Calculated properties

LAK run on Ge2O6Ti (space group C2) (remark: doubtful: it includes the strain energy of another functional's geometry) finished: formation enthalpy = -2.34 eV/atom
DFT-LDA run on O3Y2 (space group R-3c) finished: formation enthalpy = -3.89 eV/atom; vs expt.: O3Y2 (C): formation enthalpy -1905.3 kJ/mol, or -3.9494 eV/atom (298 K)